Calculated properties

amorphous InGaZnO4, O atom (bonded to 2 Ga and 1 Zn; 2.60 Å from the defect) at an O vacancy holding one H (charge -1; as H on metal; the missing O was bonded to 1 In, 2 Ga and 1 Zn; nearest metals Ga at 1.8 Å, Ga at 2.1 Å, In at 2.3 Å, Zn at 2.4 Å and In at 3.7 Å); LAK on r²SCAN geometries (remark: such values missed their lab check; a learned potential made the glass; metals trap two of the electrons, and in HSE06 such forms are almost never as stable as charge +1); C_Q (e²qQ/h) of ¹⁷O 5.31 MHz
amorphous indium gallium zinc oxide with an atomic ratio of In:Ga:Zn = 1:3:2, O atom (bonded to 2 Ga and 1 Zn; 2.55 Å from the defect) at an O vacancy holding one H (charge +1; as H on metal; the missing O was bonded to 2 In, 1 Ga and 1 Zn; nearest metals In at 2.1 Å, In at 2.2 Å, Ga at 2.2 Å, Zn at 2.6 Å and Zn at 3.6 Å); HSE06 on r²SCAN geometries (remark: such values missed their lab check; a learned potential made the glass); C_Q (e²qQ/h) of ¹⁷O -4.76 MHz
ruthenium (P63/mmc), in biaxial tension in (0001), equal strains in the plane, free along its normal; r2SCAN; in-plane normal stress along [2-1-10] at maximum stress (tension positive) 36.2 GPa; in-plane normal stress component orthogonal to [2-1-10] at the stress maximum (positive if tensile) 36.2 GPa; minimum Ru–Ru distance at maximum stress among atoms that are neighbors in the unstrained crystal 2.63 Å; d_max(Ru–Ru) at peak stress over the neighbour pairs of the undeformed lattice 3.03 Å
0.25 ML O(fcc)/Ir(111)-(2×2), O atom (in C5MoO5; bonded to C and Mo; one of 2 alike) of reacted Mo(CO)6 (split into C5MoO5 (on Ir and O) and CO (on Ir)), coverage 0.98 per nm²; PBEsol ΔSCF on r²SCAN+rVV10 geometries (remark: not checked against measurements; other products may be lower); O 1s XPS chemical shift (work function of the adsorbate-free surface added) from O bound to C in gas-phase molybdenum hexacarbonyl -2.95 eV
monoclinic (P21/c) ZrO2 with Y on 6.25% of the cation sites and Nb on 6.25% of the cation sites, stress-free, one quasi-random Zr28Y2Nb2O64 cell; HSE06; mean static relative permittivity at constant strain 20.2; ε_min^S (static, smallest principal value) 16.6; ε2^S (static, ε1^S ≤ ε2^S ≤ ε3^S, principal values) 21.1; largest principal static dielectric constant at fixed strain 22.8
reaction CF3CHO(g) + e⁻ → CF2CHO⁺(g) + F⁻(g) + e⁻, parent molecule: trifluoroacetaldehyde; CCSD(T)//ωB97X-D3(BJ) (remark: not checked against measurements); thermochemical threshold at 0 K 10.69 eV
2H-tungsten diselenide (P63/mmc), nickel in an interstitial position (Ni_i); r²SCAN+rVV10; nickel Bader net charge at a total defect charge of +1 0.32 e; nickel Bader net charge at a total defect charge of 0 0.21 e
CH* → C* + H* on Pt(111); optB88-vdW//rev-vdW-DF2 (remark: not checked against measurements); reaction energy relative to isolated adsorbed species, without coadsorbate interactions 0.55 eV